1. C$_{3}$HClTe$_{3}$ [P2$_{1}$/c, No. 14]: r²SCAN+D3(BJ) harmonic mean of the directional hole effective masses 1.245 mₑ
2. Ni$_{3}$Ti$_{4}$ [P6/mmm, No. 191]: BEEF-vdW average volume per atom 13.9 A^3/atom